Q: What does DFT-PBEsol give for MoPt2Au2 in P-3m1 (-1% uniaxial strain along [1-100])?
A: The density of states within about 0.2 eV of the Fermi level is 0.859 states/eV per atom, the energy relative to the unstrained cell is 0.886 meV/atom and the uniaxial stress, positive in tension is -1.387 GPa.

Task: estimate the DFT-r2SCAN result for thallium phosphide in I4/m (1 GPa).
Answer: density of states within about 0.2 eV of the Fermi level 0.299 states/eV per atom

Task: estimate the DFT-r2SCAN result for Au2Ge2BiSb in Pm (-0.5% uniaxial strain along [001]).
Answer: density of states within about 0.2 eV of the Fermi level 0.426 states/eV per atom

Q: What does DFT-PBEsol give for MnHfN$_{2}$ in P3m1 (at the lattice parameters of ZnHfN$_{2}$)?
A: The density of states within about 0.2 eV of the Fermi level is 0.782 states/eV per atom, the mean Fermi velocity is 2.058 10⁵ m/s, the spin polarisation near the Fermi level is 45.56 % and the largest spin moment on one atom is 2.750 μB.